When In2Ni3W in P4/mmm, #123 is calculated with r2SCAN (remark: without LO-TO splitting), the highest zone-center phonon is 216 cm⁻¹.